Simulation summary

LiRh₄ZnGa₂ (P4/mmm, #123) was studied in GGA-PBEsol, where its mean density of states in a window of roughly ±0.4 eV centred on EF equals 0.540 states/eV per atom.